| Compound | System | Theory | Remark | Normal stress at 19.5% strain [GPa] | Normal stress at 21% strain [GPa] |
|---|---|---|---|---|---|
| W substituting for Cu at the Σ5 (310)[001] symmetric tilt grain boundary in fcc Cu | one W atom per 0.20 nm² of boundary, pulled along its normal at 0 K with the lateral lattice held, 40-site bicrystal 3.6 Å across at its narrowest with boundaries 12 Å apart, strain counted from the clean bicrystal's length, tension positive | RPBE | not fully relaxed | 10.8 | 11.1 |